Calculated properties

We ran r2SCAN+rVV10 on Mo_2 cluster on uncovered β-Si3N4(0001) (lowest-energy structure lying parallel to the surface) (remark: the surface is metastable, as it has a lower form; the flat form isn't level) and found that its shortest Mo-Mo distance within the cluster is 2.18 Å, its shortest distance to a surface N atom is 1.99 Å, its net Bader charge on the cluster is 1.62 e, its net Hirshfeld spin moment on the cluster is 0.4 μB and its adhesion energy against the free cluster frozen in this shape (positive if bound) is 7.73 eV.
When a 5-atom Mo cluster on bare TiN(111), ending in Ti (lowest flat-lying form) is calculated with PBEsol (remark: includes a change of the slab's own moment; the slab's magnetism may be an artefact), the shortest Mo-Mo distance within the cluster is 2.24 Å, the shortest distance to a surface Ti atom is 2.48 Å, the net Bader charge on the cluster is -2.48 e, the net Hirshfeld spin moment on the cluster is 0.0 μB and the adhesion energy against the free cluster frozen in this shape (positive if bound) is 16.90 eV.